Simulation summary

| Formula | Space group | System | Theory | Remark | Result | experiment |
|---|---|---|---|---|---|---|
| Cd4S3Se | Pm | - | mBJ | - | computed band gap 2.28 eV | - |
| GeBi2Sb2Te7 | #156 | biaxial ε_∥ = +0.5%, (0001) plane | LDA | doubtful: the gap is so narrow that the bands may be inverted | direction-averaged hole mass m_h (harmonic mean) 0.047 mₑ | - |
| VBiO4 | #65 | - | r²SCAN | - | density 7.015 g cm⁻³; average nearest-neighbor distance 1.944 Å; a-axis lattice constant 6.978 Å; b 7.060 Å; length of lattice vector c 3.113 Å; mean distance between the vanadium site and the 6 closest atoms 1.919 Å | VBiO4 (pucherite, Pbcn): density 6.69 g/cm³ |
| BN | - | sheet | rev-vdW-DF2 | - | frequency of the lowest Γ-point optical mode (negative values denote imaginary frequencies) 803.9 cm-1 | - |
| SrLa2Co2O7 | Cm | - | PBE+U | - | a-axis lattice constant 5.496 Å; b 5.480 Å; length of lattice vector c 10.70 Å; angle between the a and c axes of the conventional cell 104.7 ° | - |
| InRbCs2F6 | #225 | - | r²SCAN | - | computed E_g (direct) 6.611 eV | - |
| fluorite-type CoSi2 | #225 | (001) biaxial strain, ε_∥ = +3%, ε_⊥ = 0 | PBE | - | computed band gap 0.00 eV | - |
| ordered Cd0.2Zn0.8S | #119 | - | Stillinger-Weber (force field) | - | stiffness matrix element C44 25.36 GPa; ν_H 0.344; polycrystalline longitudinal elastic wave velocity v_l 5.071 km/s; polycrystalline shear wave velocity 2.474 km/s; Debye temperature from elastic constants 301.2 K | - |